Calculated properties

Crystal, Functional, Result
"Mo Σ5(310) GB + V_Mo (tight site, ×3 cell)", r²SCAN, average segregation energy per defect -0.542 eV; γGB 2.68 J/m^2; GB excess volume 0.449 Å; specific resistance γR 0.8691 fΩ m²
(112̄2) Ru GB with O solute in interstitial void 1, PET-MAD (a learned potential), average segregation energy per defect -0.512 eV; γGB 0.189 J/m^2; GB excess volume 0.309 Å